amorphous InGaZnO4, O atom (bonded to 1 In and 3 Zn; 2.56 Å from the defect) at interstitial H (charge -1; as H on metal; nearest metals Zn at 1.8 Å, Ga at 1.8 Å, In at 2.1 Å, In at 2.7 Å and Zn at 3.1 Å)
functional: r²SCAN
remark: such values missed their lab check; a learned potential made the glass; usually not the lowest form at this charge; the sign means little, as η is near 1
¹⁷O quadrupolar coupling constant C_Q: 2.07 MHz
asymmetry ηQ of the quadrupole coupling tensor: 0.97